{"compound": "Mg7Sn", "space_group": "Fm-3m", "system": "+2% isotropic strain within the (001) plane", "method": "r2SCAN", "theoretical energy band gap [eV]": 0.00}